Calculated properties

When triclinic NaLi4Sc6Cr3O6(CO3)10 [P-1] is calculated with r²SCAN, the density is 3.16 g/cm³, the energy above the lowest-energy combination of other phases is 18 meV per atom and the E_coh is 6.00 eV atom⁻¹.
When monoclinic Na3LaBi2Se6 [C2/m] is calculated with r2SCAN+rVV10, the density is 5.65 g/cm³, the energy above the lowest-energy combination of other phases is 0 meV per atom and the E_coh is 3.65 eV atom⁻¹.
We ran r²SCAN on cubic Ac2Si3O9 [I23] and found that its density is 6.80 g/cm³, its energy above the lowest-energy combination of other phases is 234 meV per atom and its E_coh is 6.48 eV atom⁻¹.
We ran r²SCAN on trigonal NiGe4 [P-3m1] and found that its density is 5.97 g/cm³, its energy above the lowest-energy combination of other phases is 54 meV per atom, its E_coh is 4.09 eV atom⁻¹ and its electronic DOS g(E_F) is 0.19 per eV per atom.
We ran r²SCAN on In2RuO5 [P-3m1] and found that its density is 6.73 g/cm³, its energy above the lowest-energy combination of other phases is 281 meV per atom and its E_coh is 4.49 eV atom⁻¹.
We ran r²SCAN on Y2PtZrO6 [C2/m] and found that its density is 6.89 g/cm³, its energy above the lowest-energy combination of other phases is 76 meV per atom and its E_coh is 6.80 eV atom⁻¹.
When triclinic GaAlZrO5 [P-1] (spin polarization neglected) is calculated with r2SCAN+U, the density is 4.97 g/cm³.
We ran r²SCAN on tetragonal TaMoO4 [I4_1md] and found that its density is 7.96 g/cm³, its energy above the lowest-energy combination of other phases is 53 meV per atom and its E_coh is 6.70 eV atom⁻¹.
We ran r²SCAN on tetragonal Sc4Mg3Ag3 [P4mm] and found that its density is 4.59 g/cm³, its energy above the lowest-energy combination of other phases is 9 meV per atom, its E_coh is 3.15 eV atom⁻¹ and its electronic DOS g(E_F) is 0.60 per eV per atom.
When triclinic YRuVO6 [P-1] is calculated with r²SCAN, the density is 5.10 g/cm³, the energy above the lowest-energy combination of other phases is 122 meV per atom and the E_coh is 6.04 eV atom⁻¹.
We ran r2SCAN+rVV10 on orthorhombic TeO3 [Cmcm] and found that its density is 5.74 g/cm³ and its E_coh is 3.65 eV atom⁻¹. In the lab, TeO3 (R-3c) shows a density of 5.07 g/cm³.
We ran r²SCAN on Zr9Nb11Si16 [P-1] (no spin) and found that its density is 6.29 g/cm³, its E_coh is 6.39 eV atom⁻¹ and its electronic DOS g(E_F) is 0.336 per eV per atom.
When cubic NiMo2O7 [Pa-3] is calculated with r2SCAN+U+rVV10, the density is 3.63 g/cm³ and the energy above the lowest-energy combination of other phases is 82 meV per atom.
When monoclinic Y2TiO7 [C2/m] is calculated with r2SCAN+rVV10, the density is 4.20 g/cm³, the energy above the lowest-energy combination of other phases is 152 meV per atom and the E_coh is 6.25 eV atom⁻¹.
We ran r²SCAN on orthorhombic Sc3InN4 [Amm2] and found that its density is 5.03 g/cm³, its energy above the lowest-energy combination of other phases is 172 meV per atom, its E_coh is 5.69 eV atom⁻¹ and its electronic DOS g(E_F) is 0.11 per eV per atom.
We ran r2SCAN+U on trigonal Ag7Mg7Fe3AlO3F27 [P3] and found that its density is 4.82 g/cm³ and its energy above the lowest-energy combination of other phases is 40 meV per atom.
We ran r2SCAN+D4 on Fe3VSeS3 [Cc] and found that its density is 5.32 g/cm³ and its energy above the lowest-energy combination of other phases is 65 meV per atom.
When orthorhombic Hf3In2Ga [Cmcm] is calculated with r²SCAN, the density is 11.35 g/cm³, the energy above the lowest-energy combination of other phases is 78 meV per atom, the E_coh is 4.75 eV atom⁻¹ and the electronic DOS g(E_F) is 0.55 per eV per atom.
We ran r²SCAN on monoclinic BaAu3GaS4 [Pc] and found that its density is 6.72 g/cm³, its energy above the lowest-energy combination of other phases is 21 meV per atom and its E_coh is 3.86 eV atom⁻¹.
We ran r²SCAN on monoclinic VCr3Ni3 [P2_1/m] (spin polarization neglected) and found that its density is 8.17 g/cm³, its E_coh is 4.09 eV atom⁻¹ and its electronic DOS g(E_F) is 0.77 per eV per atom.
When triclinic Ni2In2O5 [P1] is calculated with r2SCAN+U, the density is 7.01 g/cm³ and the energy above the lowest-energy combination of other phases is 55 meV per atom.
We ran r²SCAN on hexagonal Co2SbTe [P-6m2] and found that its density is 8.34 g/cm³, its energy above the lowest-energy combination of other phases is 114 meV per atom, its E_coh is 3.59 eV atom⁻¹ and its electronic DOS g(E_F) is 0.52 per eV per atom.
When orthorhombic Ba2CaRuSb3 [Cmcm] is calculated with r²SCAN, the density is 5.51 g/cm³, the energy above the lowest-energy combination of other phases is 331 meV per atom, the E_coh is 3.57 eV atom⁻¹ and the electronic DOS g(E_F) is 0.30 per eV per atom.
We ran r²SCAN on orthorhombic NaLiB4O7 [Fdd2] and found that its density is 2.57 g/cm³, its energy above the lowest-energy combination of other phases is -10 meV per atom and its E_coh is 6.21 eV atom⁻¹. When it is measured, the density is 2.563 g/cm³ (calculated from X-ray cell, X-ray diffraction).